CoNi2 (space group P-3m1) (+2.25% shear strain between [1-100] and [0001]) was studied in PET-OMat-S (machine-learned potential), where its strain-induced change in total energy equals 1.364 meV atom⁻¹ and its shearing stress equals 1.780 GPa.
Within PET-OMat-S (machine-learned potential), rhombohedral MnSe (space group No. 166) (-0.75% biaxial strain parallel to (0001)) is found to have a strain-induced change in total energy of 0.681 meV atom⁻¹ and a mean in-plane stress (negative in compression) of -0.717 GPa.